a mean-field microkinetic model on optB88-vdW//rev-vdW-DF2 (worse than guessing on published processes) run on Mo thermal ALD process MoBr₄/NH₃/H₂ on Mo(110), doses: 10 Pa for 2 s then 100 Pa for 10 s then 100 Pa for 10 s, with 5 s purges (remark: this model missed its lab check; no growth of Mo, with solid MoN favoured; that may be false, as this functional puts deposition too far uphill) finished: net Mo growth per cycle (100 °C) = 0.00 atoms/nm², net Mo growth per cycle (200 °C) = 0.00 atoms/nm², net Mo growth per cycle (300 °C) = 0.00 atoms/nm²